DFT results

1. 14H-CSi (space group No. 156), +1.6% (0001) biaxial strain: GFN1-xTB (tight binding) mean electron mass 0.65 electron masses [lab value: unstrained CSi (6H, P63mc): electron mass = 0.69 m_e]
2. Li2TiWF12 (space group R-3m): LDA (remark: doubtful) mean electron mass 6.83 electron masses
3. GeLi2S3 (space group No. 9), shear strain of +3.38% between the [001] and [010] directions: PBE+D3(BJ) (remark: doubtful) mean electron mass 0.63 electron masses
4. CdO4Zn3 (space group No. 156): SCAN mean electron mass 0.12 electron masses
5. Pb2ZrTiO6 (space group Pmm2), -1.2% biaxial strain in the (010) plane: PBE (remark: doubtful) mean electron mass 1.13 electron masses
6. Pb2TiSnO6 (space group P4/mmm): LDA mean electron mass 0.30 electron masses
7. MoN8WZn6 (space group No. 6), +0.5% (010) biaxial strain: PBEsol mean electron mass 1.49 electron masses
8. Cs2O3Pb (space group No. 36): PBEsol mean electron mass 0.45 electron masses